First-principles data

Crystal & Space group & System & Theory & Result \\
\hline
ordered Cd₀.₅Zn₀.₅S(112̄0) slab & R3m & 5.9-Å-thick slab & PBEsol & surface energy 0.45 J m-2 \\
SnGeSi₄ & C222₁ & - & LDA & E_f 0.08 eV per atom \\